Calculated properties

Within HSE06 ΔSCF on r2SCAN+rVV10 geometries, a C atom (in C2H8N, which has no bond to the surface; bonded to 3 H and N; one of 2 alike) of reacted HNMe2 (turned into C2H8N (with H from the slab, with no bond to the surface)) on zinc-blende ZnS(110), with one H2S for each top Zn, a third of them split into SH and H (coverage 0.82 per nm²) (remark: its lab check passed, but had no case like this; the surface is metastable, as it has a lower form; other products may be lower) is found to have a binding energy E_b of the carbon 1s level with respect to the vacuum level of the surface without adsorbates (calibrated to one measured line) of 291.64 eV.
Within GGA-PBEsol, Pt on Ag's site at the 1/2⟨110⟩ edge dislocation in Ag [Fm-3m] (Burgers vector 1/2⟨110⟩, line along ⟨112⟩, glide plane (111), one defect per 9.9 Å of line) (remark: the same calculation in r2SCAN missed its lab check) is found to have a defect–dislocation binding energy, positive for attraction of 0.04 eV.
Within HSE, W on Si's site in 3C-SiC [F-43m] (3C polytype, charge +1, spin 1/2, about D2d symmetry, nucleus: C with 4 Si at 1.87 to 1.89 Å, 4.77 Å from the atom with the most spin, mean of 8 alike) is found to have an A(¹³C) principal value (smallest in magnitude) of 3.11 MHz, an intermediate-magnitude principal value of the ¹³C hyperfine tensor of 3.15 MHz, a principal ¹³C hyperfine coupling constant of largest magnitude of 4.34 MHz and a part of the ¹³C hyperfine constant a_iso due to core-electron spin polarization of -0.18 MHz.
an In DB (neighbors: 2 P, 1 O) near the HfO2/InP(001) interface (In-terminated InP) (bottom cation-terminated (001) InP/HfO2 interface #2, site 1.0 Å into InP) was studied in r²SCAN (remark: one site in one model; the carrier is trapped on other atoms nearby; a charge may be bound only by the small cell; the same calculation in HSE06 failed its lab check on Si and SiC), where its U_eff (q = 0) equals -0.02 eV.
Within r2SCAN+rVV10 on r2SCAN geometries, the recoil ejection of OH from the surface of amorphous HfO2 with an OH surface density of 6.7 per nm² (whole OH group kicked along the outward surface normal, 2 O–Hf bonds to the surface, group's O atom 1.41 Å below the topmost atom, 1.19 nm² cell, 0 K) (remark: not checked against measurements; a learned potential made the glass) is found to have a neutral OH removal energy at frozen geometry of 6.51 eV.
An O atom (bonded to 1 Ga and 2 Zn at 1.78 to 1.95 Å) in amorphous In-Ga-Zn-O (In:Ga:Zn = 2:3:1) (quenched structure 4, no defects) was studied in HSE06 on r2SCAN geometries (remark: such values missed their lab check; a learned potential made the glass), where its ¹⁷O quadrupolar coupling constant C_Q equals 5.51 MHz.
Mo substituting for Al at the (112)[1-10] symmetric tilt grain boundary in θ-CuAl2 (one solute atom per 0.83 nm²) was studied in r²SCAN (remark: not checked against measurements), where its lowest segregation energy, referenced to a substitutional site in bulk CuAl2 (negative values favour segregation) equals -0.74 eV.
Within DD-PBE0 on HSE06 geometries, a complex of substitutional Sn and substitutional Pt in c-Si (defect charge -1, electron spin 1/2, point symmetry ~C1) (remark: sensitive to the k-mesh) is found to have a total spin population on the Pt atoms of 0.21 electrons, a total spin population on the Si atoms of 0.78 electrons and a total spin population on the Sn atoms of 0.01 electrons.
Within r2SCAN+rVV10 on rescaled rev-vdW-DF2 geometries, Si/Ti-terminated C54-TiSi2(131) with one Ti atom at 2.8 Å depth replaced by Nb (indices refer to a cell with a < b < c) (remark: the same calculation in rev-vdW-DF2 missed its lab check on pure metals) is found to have a ΔE_sub (Nb from Nb(s), Ti to Ti(s)) of -0.05 eV and an E_seg (vs. equivalent site 4.6 Å deep, negative when this site is preferred) of -0.01 eV.
An Au dopant on a Ta site in LiNbO3-type LiTaO3 was studied in DD-RSH-CAM (remark: a charge may not be stable), where its ZPL energy for electron capture by the -1 charge state equals 3.34 eV, its E_rel (e⁻ capture at q = -1) equals 1.35 eV, its mean phonon energy ħω for electron capture at q = -1 equals 81 meV, its lower limit on the Huang–Rhys factor for electron capture by a center of charge -1 equals 16.7, its classical activation energy for non-radiative electron capture by a centre of charge -1 equals 0.74 eV and its vertical emission energy for radiative electron capture by the -1 state equals 1.99 eV.
Within optB88-vdW//rev-vdW-DF2, the reaction 4 Ti(CH3)Cl3(g) + 3/2 (CH3)2NNH2(g) → TiN(s) + 3 TiCl4(g) + 1/2 HN(CH3)2(g) + CH3NCH2(g) + 2 CH3(g) + 2 CH4(g) + 1/2 NH3(g) (remark: this method missed its lab check, putting depositions too far uphill) is found to have an electronic energy of reaction of -1.84 eV, a Gibbs reaction energy at 200 °C, all gases at 1 bar each of -4.02 eV, a Gibbs reaction energy at 300 °C, all gases at 1 bar each of -4.41 eV and a Gibbs reaction energy at 400 °C, all gases at 1 bar each of -4.80 eV.
the reaction H2O2* → 2 OH* on Ir(111) precovered with 1.9 hfac per nm² (1.61 nm² cell, hfac: hexafluoroacetylacetonate) was studied in harmonic transition-state theory on optB88-vdW//rev-vdW-DF2 (remark: the same calculation in rev-vdW-DF2 missed its lab check on clean surfaces' barriers; an adsorbed state may be short-lived; the saddle has no imaginary mode on a rigid slab; the saddle is mainly another motion than the bond's breaking), where its base-10 logarithm of the forward reaction rate constant in s⁻¹ at 200 °C equals 12.2, its base-10 logarithm of the forward reaction rate constant in s⁻¹ at 300 °C equals 12.2 and its base-10 logarithm of the forward reaction rate constant in s⁻¹ at 400 °C equals 12.2.
A Zr atom (bonded to 1 H at 2.05 Å and 6 O at 2.13 to 2.40 Å; bonded to the added H; 2.5 Å into the orthorhombic Hf0.5Zr0.5O2 from the electrode's outer plane that the polarization points towards) at interstitial H (1.8 Å into the orthorhombic Hf0.5Zr0.5O2 from the electrode's outer plane that the polarization points towards) in a stack of orthorhombic Hf0.5Zr0.5O2 between TiN(111) electrodes was studied in PBEsol ΔSCF on r2SCAN geometries (remark: atoms' shifts narrowly missed their lab check; one small model of the interface; the stack's own moments are left out; a final state screened by an electron from the metal, up to 1 eV under the poorly screened one; the oxide's binding energies are probably too high), where its Zr 3d binding-energy shift from gaseous ZrF4 (Fermi-level reference for the solid, vacuum-level reference for the gas) equals -9.88 eV.
Ca and Si co-doped wurtzite Al0.67Sc0.33N (8.33% and 8.33% of cation sites, respectively) (stress-free, one Al24Sc16Si4Ca4N48 SQS, homogeneous ferroelectric reversal along the path through the layered-hexagonal nonpolar reference) was studied in r2SCAN+rVV10 (remark: not checked against measurements), where its polarisation switching barrier equals 118.8 meV per formula unit, its total energy change on polarization reversal with the dopant configuration frozen equals 6.6 meV per formula unit and its half the switched polarization along c equals 108.3 μC/cm².
The reaction Ge-Se + H2 → Ge-H + H-Se of one molecule with one Ge-Se bond in GeSe (amorphous) (at a single Ge–Se bond (length 2.4 Å) picked for a low-lying product, the Ge attacked having 4 Se bonded and the Se leaving having 2 Ge, angled 94° to the bond, molecule beside it, pre-reaction) was studied in r2SCAN+rVV10 (remark: a learned potential made the glass), where its Bader charge on the attacked Ge atom equals 0.97 e, its Bader charge on the leaving Se atom equals -0.46 e, its QTAIM charge of the molecule's attacking H atom equals -0.03 e and its QTAIM charge of the transferred H atom equals -0.02 e.
Mg at an W site in a-WSi2 (averaged over sites) was studied in r²SCAN (remark: not checked against measurements; a learned potential made the glass), where its substitution energy relative to bulk Mg and bulk W equals 1.30 eV.